At the rev-vdW-DF2 on r2SCAN+rVV10 geometries level, one Cl2 molecule in densified SiO2 glass (at the bottleneck of one simulation cell, within a ring of 9 Si and 9 O, centered 1.83 Å from the nearest atom of the unperturbed glass, shortest contact Cl···O 2.48 Å) (remark: not checked against measurements; the glass is a bond-switching model; for the intact gas, which may also react with the glass) shows a permeation activation energy EP (maximum along the most favorable pathway through the glass, measured from the free gas) of 3.81 eV and an energy barrier for diffusion along the easiest path through the glass (highest point minus lowest-energy site) of 2.79 eV.
At the r2SCAN+rVV10 level, one H2 molecule in organosilicate glass (SiCOH) with two methyl groups to three Si (modelled as Si27C18O45H54) (remark: not checked against measurements; the glass is a bond-switching model; in some cells the top is approximate, as no saddle converged) shows a median Ea for permeation (highest transition state on the easiest route through the glass vs. the free gas, n = 5 cells) of 0.06 eV, a median ZPE-corrected permeation barrier over 5 cells, from the free gas to the highest point of the easiest path through the amorphous network of 0.13 eV, a median Ea for diffusion (highest transition state on the easiest route through the glass vs. the most stable site, n = 5 cells) of 0.17 eV and a ZPE-corrected diffusion barrier (highest point on the lowest-barrier path through the glass, relative to the most stable site, median of 5 cells) of 0.19 eV.
According to rev-vdW-DF2 on r2SCAN+rVV10 geometries, one HF molecule in phosphosilicate glass (PSG) with P:Si = 1:8 (Si32P4O74 model) (diffusion bottleneck of a single cell, in an Si7P2O9 ring, centered 2.3 Å from the closest atom of the guest-free glass, closest contact d(H–O) = 1.70 Å) (remark: not checked against measurements; the glass is a bond-switching model) has a permeation activation energy EP (maximum along the most favorable pathway through the glass, measured from the free gas) of -0.02 eV and an energy barrier for diffusion along the easiest path through the glass (highest point minus lowest-energy site) of 0.56 eV.